Simulation summary

Si(100)-(2×1), with one NH2 and one H on each dimer, and every NH2 on the same side of the row, gain peak (mostly the bend of NH bonded to Mo and Si) in the infrared difference spectrum (after less before, reacting groups only, field normal to the surface, 20 cm-1 line width) of the step N-H* + MoO2Cl2 → N-MoO2Cl* + HCl, 1.2 nm² cell / r2SCAN+rVV10 (remark: not checked against measurements; this method's intensities are noisy on Si and Ge, and weak ones by twofold or more; the product may have lower forms) / IR intensity gained per cell (single-line equivalent at equal height): 23 km/mol
second activated complex formed as water breaks the Si–O bond of SiF3-OSi(OSiH3)3 (a cluster mimicking SiO2) in an aqueous medium, 3 further explicit waters, in pure water, associative path; at this point: H transfer / ωB97M-V/SMD//B3LYP-D4 / Si-O Wiberg bond order (bond to the leaving group): 0.67 / intrinsic atomic orbital (IAO) charge on the Si center: 2.03 e / intrinsic atomic orbital (IAO) charge of the departing oxygen: -1.01 e
pre-abstraction complex for Pt(CH3)2(CO)2 + H → Pt(CH2)(CH3)(CO)2 + H2 (gas phase), doublet spin state / ωB97X-D3(BJ) / entropy relative to the separated reactants at 298 K and 1 bar: -50.4 J/(mol K) / sum of Hirshfeld charges on the atoms of the first reactant: -0.01 e / sum of atomic spin populations over the first reactant: 0.01
α-cristobalite SiO2(101) at a single-silanol coverage of 4.9 groups/nm², etch step (*O)3Si(CF3) + HF(g) → (*O)3SiF + CHF3(g) (HF replacing CF3), 1.63 nm² slab model / transition-state theory on HSE06-D3(BJ)//r2SCAN+rVV10 with a ωB97M-V cluster correction (remark: r2SCAN+rVV10 missed its lab check on barriers) / common logarithm of the rate in s⁻¹ per empty site for crossing the barrier from the gas at 1 Torr and 250 °C: -15.3 / common logarithm of the rate in s⁻¹ per empty site for crossing the barrier from the gas at 1 Torr and 600 °C: -7.9 / log10 of the elementary-step rate constant in s⁻¹ from the adsorbed state at T = 25 °C: -29.1 / log10 of the elementary-step rate constant in s⁻¹ from the adsorbed state at T = 250 °C: -11.0 / log10 of the elementary-step rate constant in s⁻¹ from the adsorbed state at T = 600 °C: -1.3
step in which adsorbed CH2CHCCH and adsorbed O react to give adsorbed CHCHCCH and adsorbed OH on Mo(110) / RPBE//rev-vdW-DF2 (remark: not checked against measurements) / ΔE_rxn (species adsorbed separately): 0.82 eV
perovskite-type SrHfO3 incorporating 2 H in the interstices and 1 vacancy on the Sr sublattice per 8 formula units, most stable configuration found, stress-free, Pm symmetry, pseudocubic setting (a ≤ b ≤ c) / r2SCAN+rVV10 (remark: not checked against measurements; includes local shifts around the defects) / polar displacement parallel to a averaged over hafnium sites: 0.047 Å / site-averaged Hf polar displacement δ_b: 0.000 Å / average polar displacement of Hf along c: 0.010 Å / ionic polarization calculated from formal charges: 6.3 μC/cm2
gas-phase reaction IrH(PF3)4 → IrH(PF3)3 + PF3 / RPBE//PBE0-D3(BJ) (remark: not checked against measurements) / ΔH_r(T = 298 K): 104.2 kJ/mol
second transition state in the aqueous cleavage of the Si-O bond of Si(OH)3-OGe(OH)3 (a cluster model of SiGe's oxide) by HF2⁻, 3 further explicit waters, etchant at 1 mol/L, associative path; at this point: H transfer / ωB97M-V/SMD//B3LYP-D4 / Si-O Wiberg bond order (bond to the leaving group): 0.45 / intrinsic atomic orbital (IAO) charge on the Si center: 1.92 e / intrinsic atomic orbital (IAO) charge of the departing oxygen: -0.86 e
amorphous In-Ga-Zn-O (In:Ga:Zn = 3:1:2), In atom (neighbours O at 2.14, 2.16, 2.17, 2.26 and 2.29 Å; H at 1.88 Å; nearest metal Zn at 3.18 Å; 1.88 Å from the defect) at an O vacancy holding two H (charge 0; as two H on metals; the missing O was bonded to 2 In and 1 Ga; nearest metals Ga at 1.8 Å, In at 2.1 Å, In at 2.4 Å, Ga at 3.4 Å and Zn at 3.5 Å) / LAK on r2SCAN geometries (remark: such values missed their lab check, which had only other elements; a learned potential made the glass) / nuclear quadrupole interaction constant C_Q(¹¹⁵In): 162 MHz / η_Q: 0.65
gaseous Ir(CO)2, name: dicarbonyliridium / binary-encounter-Bethe (BEB) theory on Hartree-Fock orbitals with an ωB97M-V threshold (remark: not checked against measurements; Hartree-Fock's electronic state may differ from DFT's) / total EI cross section (70 eV): 11.0 Å² / total EI cross section (100 eV): 11.0 Å² / total EI cross section (200 eV): 9.19 Å² / total EI cross section (500 eV): 5.64 Å² / total EI cross section (1000 eV): 3.49 Å²
wet-etch step in which aqueous HF2⁻ breaks the Ge-H bond of SiGe (modeled as the cluster Ge(SiH3)2F-H), direct reaction in 1 M etchant without forming an adduct, 3 extra explicit solvent waters / LC-ωPBE-D3(BJ)/SMD//B3LYP-D4 (remark: this method missed its lab check) / reactant-complex free energy at 25 °C, referenced to the free reactants: 17.6 kJ/mol / Gibbs energy of the transition state relative to the separated reactants (2 Ge-F bonds form, Ge-H breaks and H transfer, 25 °C): 125.2 kJ/mol / Gibbs free energy of the product complex relative to the separated reactants at 25 °C: 0.2 kJ/mol
the intrinsic stacking fault on (111) in a random fcc Au0.5Pd0.5 alloy, without segregation / DFT-r2SCAN (remark: this method missed its lab check) / planar fault energy: 107 mJ/m²
the reaction AlI3* + CoCl2* → AlClI3* + CoCl* on Al/Co-terminated CoAl(110) / harmonic transition-state theory on r2SCAN+rVV10//rev-vdW-DF2 (remark: the same calculation in rev-vdW-DF2 missed its lab check on barriers; the energy of spin polarization is rev-vdW-DF2's; the program warned about an electronic state; close to its periodic image, so may depend on the cell's size; may be too high, as its change with spin is borrowed; only an estimate, as no saddle converged; the slab's lower magnetic state isn't used) / base-10 logarithm of the per-site reverse rate constant in s⁻¹ at 300 °C and unit coverages: 12.3
Zr(NMe2)4 adsorbed on Si0.5Ge0.5(100), with OH on each dimer's Si and H on its Ge, on alternate sides of the row, coverage 0.82 per nm², reacted: ZrC8H25N4 (with H from the surface, on O) / r2SCAN+rVV10 (remark: not checked against measurements; one random arrangement of the alloy; other products may be lower) / ΔE_ads, reactive, from the gas phase (exothermic < 0): -2.43 eV
wurtzite aluminum nitride in P6_3mc, boron replacing aluminum adjacent to magnesium replacing aluminum, ground-state configuration in each charge state / DFT-HSE06 (remark: not checked against measurements) / lowest principal value of the elastic dipole tensor for q = -1, E_F = E_VBM (positive = expansive): -13.7 eV / elastic dipole tensor, middle principal component, q = -1, E_F at VBM, positive if the defect expands the lattice: -4.1 eV / largest principal value of the elastic dipole tensor in charge state -1 with the Fermi level at the VBM (positive for lattice expansion): -1.8 eV
bare W(100), one impact of a neutral 25 eV He atom, incident along the normal, on a line that passes 1.29 Å from W at the top and 1.64 Å from W at the top, slab at 0 K / r2SCAN molecular dynamics (remark: one trajectory, not a mean) / depth of the lowest point of the He trajectory below the topmost target atom (negative above it): 2.57 Å / distance of closest approach between the projectile and any W atom: 1.10 Å / highest recoil energy among the slab's tungsten atoms: 1.08 eV
aqueous cleavage of the Sn-O bond of Sn(OH)3-OIn(OH)2(H2O) (a cluster model of an oxide of In, Ga, Zn or Sn, such as IGZO or ITO) by F⁻, 1 M etchant, 3 more waters treated explicitly, bond from the metal to the incoming group forms first / PBE0-D3(BJ)/SMD//B3LYP-D4 (remark: this method missed its lab check; the change with temperature is unreliable; the metal has fewer neighbors than in many solids, so may react far more easily than its film; the metal may hold too few waters; ωB97M-V's barriers on metals are below measured ones; forms with a further bridge, which can be much lower, were left out) / lg(k/s⁻¹) per bond from Eyring theory at 80 °C and c(etchant) = 1 mol/L: 7.3
unmodified WO3(001) in the monoclinic phase, ordered monolayer of the phosphonic acid C4H11O3P (R-PO(OH)2 → RPO3H* + H*, R = butyl, H* on a surface anion), 3.69 molecules per square nanometre, with 2 in the computational cell / rev-vdW-DF2 (remark: this kind of calculation missed its lab check; protons moved, so the layer isn't quite the equation's product) / film thickness from the topmost atom of the uncoated substrate to the topmost atom of the monolayer, ignoring hydrogen: 5.1 Å
Ni_3 cluster on the clean Ti-terminated TiN(111) surface, lowest-energy structure found, unreacted with the surface / RPBE (remark: the same calculation in r2SCAN+rVV10 missed its lab check; the program warned about an electronic state; the slab's magnetism may be an artefact) / average adatom–adatom binding energy per atom of the cluster, isolated-adatom reference (positive = attractive): 0.16 eV / E_(N−1) + E_1 − E_N (adsorbed clusters and isolated adatom): 0.34 eV / formation energy per metal atom (reference: bulk metal): -0.18 eV / per-atom atomization energy of the supported cluster, to free atoms and the bare surface: 4.31 eV
wurtzite Al0.67Sc0.33N doped with 8.33% B on the cation sites, film orientation (0001), +3% biaxial strain, Al28Sc16B4N48 simulation cell, one quasi-random structure / r2SCAN+rVV10 (remark: the same calculation in HSE06 missed its lab check) / calculated band gap (counting any defect levels): 2.5 eV
single-layer SnSe with the SnS-type structure, polar input structure, geometry optimized / r2SCAN+rVV10 (remark: not checked against measurements) / armchair-direction cell parameter: 4.481 Å / length of the zigzag lattice vector: 4.176 Å / thickness between the outermost atomic planes: 2.92 Å / armchair component of the polar cation displacement: 0.364 Å / in-plane 2D polarization: 306 pC/m / effective charge from the dipole moment per metal atom divided by its polar displacement: 4.9 e
silicon carbide in P6_3mc, 4H, (11-20)[0001] shear, all other stress components relaxed / DFT-r2SCAN / minimum eigenvalue of the acoustic tensor at 21% shear strain: 82.7 GPa / minimum eigenvalue of the acoustic tensor at 31.5% shear strain: 16.0 GPa
gaseous GeMe3(OMe), name: methoxytrimethylgermane / binary-encounter-Bethe (BEB) theory on Hartree-Fock orbitals with an ωB97M-V threshold (remark: not checked against measurements) / total EI cross section (10 eV): 0.0782 Å² / total EI cross section (12 eV): 0.422 Å² / total EI cross section (15 eV): 1.57 Å² / total EI cross section (20 eV): 5.16 Å² / total EI cross section (30 eV): 10.6 Å² / total EI cross section (50 eV): 15.1 Å²
bare Rh(111), F atom (bonded to C; one of 2 alike) of intact adsorbed CF2, coverage 1.01 per nm² / r2SCAN ΔSCF on r2SCAN+rVV10 geometries (remark: its lab check passed, but had no case like this) / F 1s core-level binding energy (CLBE, Fermi-level reference, aligned to one measured peak): 685.50 eV
amorphous ternary oxide containing indium and gallium in a mole ratio of 3 to 1, O atom (bonded to 2 In and 1 Ga at 1.91 to 2.15 Å), defect-free quenched configuration #1 / r2SCAN with semicore states (remark: such values missed their lab check; a learned potential made the glass) / NQCC C_Q for ¹⁷O: -4.25 MHz
amorphous In-Ga-Zn-O (In:Ga:Zn = 4:2:3), In atom (bonded to 6 O; 3.99 Å from the defect) at an O vacancy (charge +2; the missing O was bonded to 3 In and 1 Ga; nearest metals In at 2.0 Å, In at 2.4 Å, In at 2.7 Å, Ga at 2.9 Å and In at 3.2 Å) / DFT-r2SCAN (remark: such values missed their lab check, which had only other elements; a learned potential made the glass) / nuclear quadrupole interaction constant C_Q(¹¹⁵In): -129 MHz / η_Q: 0.89
O vacancy in an Mo(110)-electrode stack of (010) m-HfO2 holding 5.6 more O per nm², in the m-HfO2 dielectric, 9.9 Å from the terminating plane of the electrode at interface 2, first shell of 3 Hf, density per area 9.4×10¹³ cm⁻² / LAK (remark: one site in one model; another charge is nearly as low) / defect charge state in electronic equilibrium with the electrode: 0.00 e / defect-induced gain in Bader electrons of the electrode: 0.00
interstitial O at the metastable form of the coincidence interface of RuAl(110) with O-terminated α-quartz SiO2(0001), solute coverage 1 atom per 1.26 nm², 10:6 coincidence cell, 0° rotation, SiO2 strained 1.1% and -1% / DFT-r2SCAN (remark: not checked against measurements; an idealized interface, with no sites tried inside the SiO2; the partner has distorted; the clean interface may be only metastable; may not be fully relaxed; the host has moments that may be an artifact; the interface was relaxed in a higher electronic state; the conductor would break within itself first; the fracture surfaces are metastable; the bare oxygen-rich face may have a lower form) / E_seg,FS (interstitial site in bulk RuAl, solute on the RuAl fracture surface, negative if favourable): -3.68 eV
the gas-phase dissociative electron attachment e⁻ + Ta(NtBu)H3 → Ta(NtBu)H2⁻ + H / ωB97M-V//ωB97X-D3(BJ) (remark: not checked against measurements; a ground state's spin is unsure) / thermochemical onset at 0 K: 2.53 eV
NH2⁻ + ZrCl2(NH2) fragmentation channel in DEA to gaseous ZrCl2(NH2)2 / ωB97M-V//ωB97X-D3(BJ) (remark: not checked against measurements) / thermochemical onset at 0 K: 3.55 eV
gas-phase reaction CH3NHCN → CH2NCN + H2 / PBE0-D3(BJ) / modulus of the imaginary harmonic frequency of the transition structure: 1759 cm^-1 / TS C···H distance (bond cleavage): 1.364 Å / TS N···H distance (bond cleavage): 1.549 Å / transition-state H–H distance for the bond being formed: 0.975 Å
free-standing α-PbO2-type (Pbcn) TiO2(100) slab with 4 cation layers, Miller indices referred to a 4.5 × 5.5 × 4.9 Å cell, clean surface / r2SCAN+rVV10 (remark: not checked against measurements) / mean bond length in cation plane 1 from each surface, averaged over both sides: 1.863 Å / mean bond length in cation plane 2 from each surface, averaged over both sides: 1.944 Å